First-principles data

An H atom (neighbours Zn at 1.72 Å (which has 3 O), Zn at 1.72 Å (4 O); nearest O at 2.55 and 2.61 Å) at an O vacancy holding two H (charge 0; as two H on metals; the missing O was bonded to 1 Ga and 3 Zn; nearest metals Zn at 1.7 Å, Zn at 1.9 Å, Zn at 2.5 Å, Ga at 3.1 Å and In at 3.4 Å) in amorphous InGaZnO4 was studied in HSE06 on r2SCAN geometries (remark: such values missed their lab check, which had only other elements; a learned potential made the glass; the sign means little, as η is near 1), where its NQCC C_Q for ²H equals -0.033 MHz and its electric field gradient asymmetry parameter equals 0.99.
An H atom (of a hydroxyl; nearest O at 0.988 and 1.82 Å; its O has Zn at 2.03 Å (which has 4 O), In at 2.29 Å (5 O)) at interstitial H (charge -1; as a hydroxyl; nearest metals In at 2.6 Å, Zn at 2.6 Å, In at 2.7 Å, Zn at 2.7 Å and In at 2.8 Å) in amorphous In-Ga-Zn oxide (In:Ga:Zn = 5:1:6) was studied in r2SCAN (remark: such values missed their lab check, which had only other elements; a learned potential made the glass; the structure isn't a minimum in HSE06; it may ionize in a larger cell; metals trap two of the electrons, and in HSE06 such forms are almost never as stable as charge +1), where its NQCC C_Q for ²H equals 0.225 MHz and its electric field gradient asymmetry parameter equals 0.02.
Within r2SCAN, an H atom (neighbours In at 1.91 Å (which has 5 O), In at 2.23 Å (5 O), In at 2.27 Å (5 O); nearest O at 2.57 and 2.59 Å) at an O vacancy holding one H (charge -1; as H on metal; the missing O was bonded to 3 In and 1 Zn; nearest metals In at 2.2 Å, In at 2.2 Å, Zn at 2.3 Å, In at 2.3 Å and Ga at 3.2 Å) in amorphous oxide with a metal composition of In:Ga:Zn = 4:2:3 (remark: such values missed their lab check, which had only other elements; a learned potential made the glass; it may ionize in a larger cell; metals trap two of the electrons, and in HSE06 such forms are almost never as stable as charge +1) is found to have a NQCC C_Q for ²H of 0.026 MHz and an electric field gradient asymmetry parameter of 0.28.
Within r2SCAN, an H atom (neighbours Zn at 1.63 Å (which has 3 O), Zn at 1.67 Å (3 O); nearest O at 2.60 and 2.72 Å) at interstitial H (charge -1; as H on metal; nearest metals Zn at 1.6 Å, Zn at 1.7 Å, Ga at 3.1 Å, In at 3.3 Å and In at 3.3 Å) in amorphous oxide with a metal composition of In:Ga:Zn = 3:1:2 (remark: such values missed their lab check, which had only other elements; a learned potential made the glass; usually not the lowest form at this charge) is found to have a NQCC C_Q for ²H of 0.063 MHz and an electric field gradient asymmetry parameter of 0.53.
An H atom (neighbours In at 1.85 Å (which has 4 O), Zn at 1.87 Å (4 O), In at 2.34 Å (3 O); nearest O at 2.42 and 2.47 Å) at an O vacancy holding one H (charge -1; as H on metal; the missing O was bonded to 3 In and 1 Zn; nearest metals In at 1.7 Å, In at 2.0 Å, In at 2.3 Å, In at 3.5 Å and In at 3.9 Å) in amorphous oxide with a metal composition of In:Ga:Zn = 10:1:1 was studied in r2SCAN (remark: such values missed their lab check, which had only other elements; a learned potential made the glass; it may ionize in a larger cell; metals trap two of the electrons, and in HSE06 such forms are almost never as stable as charge +1), where its NQCC C_Q for ²H equals -0.036 MHz and its electric field gradient asymmetry parameter equals 0.87.
Within r2SCAN, an H atom (neighbours Ga at 1.64 Å (which has 3 O), Ga at 2.03 Å (4 O); nearest O at 2.50 and 2.62 Å) at an O vacancy holding two H (charge +2; as one H on metal and a hydroxyl; the missing O was bonded to 1 In and 3 Ga; nearest metals Ga at 1.9 Å, Ga at 2.2 Å, Ga at 2.3 Å, In at 2.5 Å and Ga at 3.6 Å) in amorphous indium-gallium oxide (1:5 In:Ga) (remark: such values missed their lab check, which had only other elements; a learned potential made the glass) is found to have a NQCC C_Q for ²H of 0.069 MHz and an electric field gradient asymmetry parameter of 0.13.
An H atom (neighbours Ga at 1.52 Å (which has 4 O); nearest O at 2.38 and 2.53 Å) at an O vacancy holding two H (charge 0; as two H on metals; the missing O was bonded to 3 Ga; nearest metals Ga at 1.8 Å, Ga at 1.8 Å, Ga at 2.5 Å, Ga at 3.1 Å and Ga at 3.5 Å) in Ga2O3 in the amorphous state was studied in HSE06 on r2SCAN geometries (remark: such values missed their lab check, which had only other elements; a learned potential made the glass), where its NQCC C_Q for ²H equals 0.084 MHz and its electric field gradient asymmetry parameter equals 0.06.
Within LAK on r2SCAN geometries, an H atom (neighbours In at 1.74 Å (which has 4 O); nearest O at 2.84 and 2.90 Å) at an O vacancy holding one H (charge +1; as H on metal; the missing O was bonded to 1 In and 2 Ga; nearest metals In at 1.9 Å, Ga at 2.4 Å, Ga at 2.7 Å, Zn at 3.2 Å and Zn at 3.3 Å) in amorphous oxide with a metal composition of In:Ga:Zn = 2:1:1 (remark: such values missed their lab check, which had only other elements; a learned potential made the glass) is found to have a NQCC C_Q for ²H of 0.067 MHz and an electric field gradient asymmetry parameter of 0.10.
Within r2SCAN, an H atom (neighbours In at 1.87 Å (which has 5 O), In at 1.99 Å (5 O), In at 2.43 Å (5 O); nearest O at 2.40 and 2.42 Å) at interstitial H (charge -1; as H on metal; nearest metals In at 1.9 Å, In at 2.0 Å, In at 2.4 Å, Ga at 2.7 Å and Ga at 3.2 Å) in amorphous indium-gallium oxide (2:1 In:Ga) (remark: such values missed their lab check, which had only other elements; a learned potential made the glass; usually not the lowest form at this charge) is found to have a NQCC C_Q for ²H of 0.043 MHz and an electric field gradient asymmetry parameter of 0.42.
An H atom (of a hydroxyl; nearest O at 0.988 and 1.80 Å; its O has Zn at 1.93 Å (which has 4 O), Zn at 2.06 Å (4 O)) at interstitial H (charge -1; as a hydroxyl; nearest metals Zn at 2.4 Å, Zn at 2.4 Å, Zn at 2.6 Å, Zn at 2.6 Å and Zn at 3.3 Å) in amorphous gallium-zinc oxide (1:5 Ga:Zn) was studied in HSE06 on r2SCAN geometries (remark: such values missed their lab check, which had only other elements; a learned potential made the glass; it may ionize in a larger cell; metals trap two of the electrons, and in HSE06 such forms are almost never as stable as charge +1; includes a lasting rearrangement of the glass), where its NQCC C_Q for ²H equals 0.229 MHz and its electric field gradient asymmetry parameter equals 0.03.
An H atom (neighbours Ga at 1.68 Å (which has 3 O), Zn at 1.73 Å (3 O); nearest O at 2.79 and 2.85 Å) at an O vacancy holding one H (charge +1; as H on metal; the missing O was bonded to 1 Ga and 2 Zn; nearest metals Ga at 1.7 Å, Zn at 1.9 Å, Zn at 2.9 Å, Ga at 3.4 Å and Zn at 3.4 Å) in amorphous oxide with a metal composition of In:Ga:Zn = 1:1:4 was studied in HSE06 on r2SCAN geometries (remark: such values missed their lab check, which had only other elements; a learned potential made the glass), where its NQCC C_Q for ²H equals 0.066 MHz and its electric field gradient asymmetry parameter equals 0.36.
Within r2SCAN, an H atom (neighbours Zn at 1.64 Å (which has 3 O), Ga at 2.02 Å (4 O); nearest O at 2.39 and 2.65 Å) at an O vacancy holding one H (charge -1; as H on metal; the missing O was bonded to 1 In, 1 Ga and 2 Zn; nearest metals In at 1.7 Å, In at 2.1 Å, Zn at 2.2 Å, Ga at 2.7 Å and Zn at 3.2 Å) in amorphous oxide with a metal composition of In:Ga:Zn = 1:1:2 (remark: such values missed their lab check, which had only other elements; a learned potential made the glass; metals trap two of the electrons, and in HSE06 such forms are almost never as stable as charge +1; includes a lasting rearrangement of the glass) is found to have a NQCC C_Q for ²H of 0.057 MHz and an electric field gradient asymmetry parameter of 0.23.
Within r2SCAN, an H atom (neighbours In at 1.97 Å (which has 5 O), In at 1.98 Å (5 O); nearest O at 2.56 and 2.79 Å) at an O vacancy holding one H (charge +1; as H on metal; the missing O was bonded to 4 In; nearest metals In at 2.1 Å, In at 2.1 Å, In at 2.4 Å, In at 2.5 Å and In at 3.6 Å) in amorphous indium-zinc oxide (1:1 In:Zn) (remark: such values missed their lab check, which had only other elements; a learned potential made the glass) is found to have a NQCC C_Q for ²H of 0.047 MHz and an electric field gradient asymmetry parameter of 0.23.
An H atom (neighbours Zn at 1.66 Å (which has 3 O), In at 1.96 Å (4 O); nearest O at 2.45 and 2.47 Å) at interstitial H (charge -1; as H on metal; nearest metals Zn at 1.7 Å, In at 2.0 Å, Zn at 2.7 Å, In at 2.8 Å and In at 3.2 Å) in amorphous In-Zn oxide (In:Zn = 2:1) was studied in LAK on r2SCAN geometries (remark: such values missed their lab check, which had only other elements; a learned potential made the glass; usually not the lowest form at this charge), where its NQCC C_Q for ²H equals 0.054 MHz and its electric field gradient asymmetry parameter equals 0.45.
An H atom (neighbours Ga at 1.62 Å (which has 3 O), Zn at 1.84 Å (3 O); nearest O at 2.66 and 2.80 Å) at an O vacancy holding two H (charge 0; as two H on metals; the missing O was bonded to 1 Ga and 3 Zn; nearest metals Ga at 1.9 Å, Zn at 2.0 Å, Zn at 2.0 Å, Zn at 2.3 Å and Ga at 3.4 Å) in amorphous oxide with a metal composition of In:Ga:Zn = 1:3:6 was studied in LAK on r2SCAN geometries (remark: such values missed their lab check, which had only other elements; a learned potential made the glass), where its NQCC C_Q for ²H equals 0.076 MHz and its electric field gradient asymmetry parameter equals 0.22.
An H atom (of a hydroxyl; nearest O at 0.980 and 2.03 Å; its O has Ga at 1.93 Å (which has 4 O), Zn at 2.05 Å (4 O), In at 2.24 Å (6 O)) at interstitial H (charge +1; as a hydroxyl; nearest metals Ga at 2.4 Å, Zn at 2.6 Å, In at 2.7 Å, Ga at 2.8 Å and In at 2.9 Å) in amorphous In-Ga-Zn oxide (In:Ga:Zn = 2:2:1) was studied in HSE06 on r2SCAN geometries (remark: such values missed their lab check, which had only other elements; a learned potential made the glass), where its NQCC C_Q for ²H equals 0.252 MHz and its electric field gradient asymmetry parameter equals 0.02.
Within r2SCAN, an H atom (of a hydroxyl; nearest O at 1.001 and 1.61 Å; its O has Zn at 1.94 Å (which has 4 O), Ga at 2.14 Å (5 O), In at 2.25 Å (4 O)) at interstitial H (charge -1; as a hydroxyl; nearest metals Zn at 2.4 Å, Ga at 2.5 Å, Ga at 2.6 Å, In at 2.8 Å and Ga at 2.8 Å) in amorphous In-Ga-Zn oxide (In:Ga:Zn = 2:1:2) (remark: such values missed their lab check, which had only other elements; a learned potential made the glass; the structure isn't a minimum in HSE06; it may ionize in a larger cell; metals trap two of the electrons, and in HSE06 such forms are almost never as stable as charge +1; includes a lasting rearrangement of the glass) is found to have a NQCC C_Q for ²H of 0.186 MHz and an electric field gradient asymmetry parameter of 0.04.
Within LAK on r2SCAN geometries, an H atom (neighbours Ga at 1.79 Å (which has 4 O), Ga at 1.79 Å (4 O); nearest O at 2.49 and 2.50 Å) at an O vacancy holding one H (charge +1; as H on metal; the missing O was bonded to 3 Ga; nearest metals Ga at 1.8 Å, Ga at 2.0 Å, Ga at 2.3 Å, Zn at 3.2 Å and Ga at 3.3 Å) in amorphous gallium-zinc oxide (2:1 Ga:Zn) (remark: such values missed their lab check, which had only other elements; a learned potential made the glass) is found to have a NQCC C_Q for ²H of 0.055 MHz and an electric field gradient asymmetry parameter of 0.27.
Within HSE06 on r2SCAN geometries, an H atom (neighbours In at 1.84 Å (which has 6 O), In at 2.02 Å (6 O), In at 2.18 Å (5 O); nearest O at 2.36 and 2.38 Å) at interstitial H (charge -1; as H on metal; nearest metals In at 1.8 Å, In at 2.0 Å, In at 2.2 Å, In at 3.0 Å and In at 3.4 Å) in In2O3 in the amorphous state (remark: such values missed their lab check, which had only other elements; a learned potential made the glass; usually not the lowest form at this charge; includes a lasting rearrangement of the glass) is found to have a NQCC C_Q for ²H of 0.047 MHz and an electric field gradient asymmetry parameter of 0.84.
Within LAK on r2SCAN geometries, an H atom (of a hydroxyl; nearest O at 0.969 and 2.38 Å; its O has Ga at 1.92 Å (which has 4 O), Ga at 2.22 Å (5 O), In at 2.47 Å (4 O)) at interstitial H (charge -1; as a hydroxyl; nearest metals Ga at 2.4 Å, Ga at 2.5 Å, In at 2.7 Å, Ga at 2.8 Å and In at 3.0 Å) in amorphous indium-gallium oxide (3:1 In:Ga) (remark: such values missed their lab check, which had only other elements; a learned potential made the glass; it may ionize in a larger cell; metals trap two of the electrons, and in HSE06 such forms are almost never as stable as charge +1; includes a lasting rearrangement of the glass) is found to have a NQCC C_Q for ²H of 0.296 MHz and an electric field gradient asymmetry parameter of 0.01.
An H atom (of a hydroxyl; nearest O at 0.978 and 1.85 Å; its O has Zn at 1.94 Å (which has 4 O), Ga at 1.96 Å (5 O), Zn at 2.23 Å (5 O)) at interstitial H (charge +1; as a hydroxyl; nearest metals Ga at 2.3 Å, Zn at 2.4 Å, Ga at 2.5 Å, Zn at 2.7 Å and Ga at 2.9 Å) in amorphous oxide with a metal composition of In:Ga:Zn = 1:2:1 was studied in r2SCAN (remark: such values missed their lab check, which had only other elements; a learned potential made the glass), where its NQCC C_Q for ²H equals 0.257 MHz and its electric field gradient asymmetry parameter equals 0.06.